First-principles data

Formula, Case, Method, Remark, Grafting energy per molecule from the vapour onto the ungrafted surface (favourable when negative) [eV]
clean rutile SnO2 (110) surface, "ordered monolayer of the carboxylic acid C12H25NO2 (R-COOH → RCOO* + H*, R = 11-aminoundecyl, H* on a surface anion), 2-molecule cell, 3.11 molecules/nm²", BEEF-vdW on rev-vdW-DF2 geometries, not checked against measurements; sensitive to the slab's thickness, -2.82
bare Pt(111) substrate, "ordered monolayer of the sulfonic acid C8H18O3S (R-SO3H → RSO3* + ½ H2, R = octyl), 2-molecule cell, 4.28 molecules/nm²", BEEF-vdW on rev-vdW-DF2 geometries, not checked against measurements; includes a rearrangement of the surface, -0.60
bare Ag(111) substrate, "ordered monolayer of the carboxylic acid C7H6O2 (R-COOH → RCOO* + ½ H2, R = phenyl), 2-molecule cell, 4.63 molecules/nm²", optB88-vdW on rev-vdW-DF2 geometries, not checked against measurements, -0.92